DFT results

At the B3LYP-D4/C-PCM level, the first transition state in the aqueous cleavage of the Si-Ge bond of SiH2-Ge on an edge of a ten-atom cage cut from silicon and capped with H, as on a (100) face, with Si elsewhere (a cluster model of SiGe) by OH⁻ (3 further explicit waters, etchant at 1 mol/L, direct path with no adduct; at this point: Si-O forms, Si-Ge breaks and H transfer) shows an internuclear distance of the scissile Si–Ge bond to the leaving group of 2.497 Å, an imaginary frequency (absolute value) of 366 cm⁻¹, a Si-O distance (forming bond) of 2.177 Å and an attack angle relative to the bond to the leaving group of 172 degrees.

At the B3LYP-D4/C-PCM level, the third transition state for cleavage of the Si–Ge bond in the SiGe cluster model SiF3-Ge(GeH3)3 by OH⁻ in aqueous solution (3 further explicit waters, etchant at 1 mol/L, associative path; at this point: Si-O forms) shows an internuclear distance of the scissile Si–Ge bond to the leaving group of 4.409 Å, an imaginary frequency (absolute value) of 30 cm⁻¹, a Si-O distance (forming bond) of 2.950 Å and an attack angle relative to the bond to the leaving group of 88 degrees.

At the B3LYP-D4/C-PCM level, the second intermediate formed when HF2⁻ with NH4⁺ cleaves the Si–Ge bond of the SiGe cluster model SiH(GeH3)2–GeH3 in water (3 further explicit waters, etchant at 1 mol/L, its parts already together, associative path; at this point: with the bond broken and a new group on the center) shows an internuclear distance of the scissile Si–Ge bond to the leaving group of 3.536 Å, a new Si–F bond length of 1.697 Å and an entering group–reaction centre–leaving group bond angle of 161 degrees.